First-principles data

Compound & System & Theory & Remark & Result \\
\hline
tetragonal P42/nmc HfO2 with Gd and Ta substituting 12.5% and 12.5% of the cations, respectively & fully relaxed, single Hf24Gd4Ta4O64 SQS & r²SCAN+rVV10 & not checked against measurements; the tetragonal cell is distorted, and is tetragonal only on average & orientationally averaged ε_∞ 4.79 \\
the reaction Al(N(CH3)2)(CH3)* → Al(N(CH3)2)* + CH3* on W(110) & - & rev-vdW-DF2 & this method puts whole depositions too far uphill & surface reaction energy ΔE, each adsorbate in its own cell -0.16 eV \\
wurtzite Al0.75Sc0.25N doped with 4.17% Lu on the cation sites & cell relaxed to zero stress, single Al34Sc12Lu2N48 SQS, lowest-energy polarization inversion path found with no imposed uniformity, 48 f.u. & r²SCAN+rVV10 & not checked against measurements & energy barrier to polarisation reversal, ΔE_b 71.6 meV per formula unit \\
N2O/Si(100) adsorption system, bare p(2×2) substrate with buckled dimers & 0.85 intact molecules per nm² & ωB97M-V//r²SCAN+rVV10 & the same calculation in r2SCAN+rVV10 missed its lab check; at best metastable, as a reacted form is lower in r2SCAN+rVV10 & E_ad (negative values indicate attraction to the surface) -1.18 eV \\
a-Al2O3/a-InGaZnO4 stack & In atom (bonded to 4 O at 2.07 to 2.29 Å and 1 N at 2.14 Å; bonded to the added N; 1.1 Å into the amorphous InGaZnO4 from the interface) at an O vacancy with added N (charge -1; 2.5 Å into the amorphous InGaZnO4 from the interface) in a stack & r²SCAN ΔSCF on HSE06 geometries & atoms' shifts narrowly missed their lab check; one small model of the interface; includes a wider rearrangement of the stack & In 3d XPS peak shift toward higher binding energy from the average position inside the amorphous InGaZnO4 before the defect is introduced -0.03 eV \\
amorphous GaZnO_x (Ga/Zn = 5/1) & Ga atom (bonded to 5 O and 1 H; to 5 O without the defect; 1.97 Å from the defect) at interstitial H (charge -1; as H on metal; nearest metals Ga at 1.7 Å, Ga at 2.0 Å, Ga at 2.5 Å, Zn at 2.9 Å and Ga at 3.1 Å) & HSE06 on r²SCAN geometries & such values missed their lab check; a learned potential made the glass; usually not the lowest form at this charge & NQCC C_Q for Ga-71 13.0 MHz \\
the reaction CO2* → CO* + O* on Al/Ni-terminated NiAl(110) precovered with 8.5 CO per nm² & 0.94 nm² cell & harmonic transition-state theory on optB88-vdW//rev-vdW-DF2 & the same calculation in rev-vdW-DF2 missed its lab check on clean surfaces' barriers; the surface itself rearranges & log10(k_f/s⁻¹) at 200 °C 2.2; log10(k_f/s⁻¹) at 300 °C 3.6; log10(k_f/s⁻¹) at 400 °C 4.7; log10(k_rev/s⁻¹) at 300 °C, per site at unit coverages 0.8; log10(reaction probability per collision from the gas) at 300 °C, site blocking by the layer ignored -8.4 \\
Al3Sc(111) (Al/Sc termination) with a cyclopentadienyl adlayer & simulation cell of 2.03 nm² in the surface plane & r²SCAN+rVV10//rev-vdW-DF2 & not checked against measurements & average formation energy per adsorbed species at 0.5 per square nanometre, relative to CH4 and H2 in the gas phase 5.09 eV; average formation energy per adsorbed species at 1.0 per square nanometre, relative to CH4 and H2 in the gas phase 5.14 eV; average formation energy per adsorbed species at 1.5 per square nanometre, relative to CH4 and H2 in the gas phase 5.19 eV; average formation energy per adsorbed species at 2.0 per square nanometre, relative to CH4 and H2 in the gas phase 5.25 eV; average formation energy per adsorbed species at 2.5 per square nanometre, relative to CH4 and H2 in the gas phase 5.32 eV \\
S vacancy near the interface of amorphous Al2O3 on one-layer MoS2 & 1.5 Å into the monolayer MoS2 from interface 1, total charge +1, reaction: H in the S vacancy → the vacancy + H on a nearby anion & HSE06+D3(BJ) + transition-state theory with a kT/h prefactor & one path at one site in one model; an end point may not be fully relaxed; not checked against measurements & order of magnitude, log10(k/s⁻¹), of the forward rate with zero-point vibrational energy correction at 125 °C -10.1; order of magnitude, log10(k/s⁻¹), of the forward rate with zero-point vibrational energy correction at 400 °C -0.5 \\
N on O's site in amorphous InGaZnO4 (cooled at 270 K/ps) & at an O site originally bonded to Ga at 1.83 Å, Ga at 1.99 Å, In at 2.21 Å, In at 2.45 Å & DD-PBE0 & a learned potential made the glass; not checked against measurements, and a related check on crystals missed; one site in one model; may include the glass's own relaxation & charge-state transition level (1+/1−) under the CBM 1.48 eV; charge-state transition level (1+/1−) referenced to the VBM 1.81 eV \\
silicon nitride Si-N hydrolysis (aqueous, H2PO4⁻-assisted, cluster model Si(NH2)3-NHSiH3) & extra explicit waters: 3, etchant: 1 M, mechanism: associative & LC-ωPBE-D3(BJ)/SMD//B3LYP-D4 & this method missed its lab check & free energy of the pre-reaction complex with respect to the isolated reactants at 25 °C 5.7 kJ mol⁻¹; Gibbs free energy change at 25 °C from the separated reactants to transition state 1 (Si-O bond-forming step) 28.3 kJ mol⁻¹; G_rel of the 1st intermediate (adduct, T = 25 °C, referenced to separated reactants) 0.2 kJ mol⁻¹; ΔG‡(TS2, H transfer) measured from the separated reactants at 25 °C 1.6 kJ mol⁻¹; Gibbs free energy change from the separated reactants to the second intermediate, an adduct, at 25 °C -19.2 kJ mol⁻¹; G(TS3, H transfer) − G(isolated reactants) at 25 °C -10.2 kJ mol⁻¹ \\
the gas-phase dissociative ionization e⁻ + tmeda → CH2NMe2⁺ + CH2NMe2 + 2 e⁻ & parent molecule: tetramethylethylenediamine & B2GP-PLYP-D3(BJ)//ωB97X-D3(BJ) & this method's mean absolute error is over its lab check's limit & thermochemical onset at 0 K 8.36 eV \\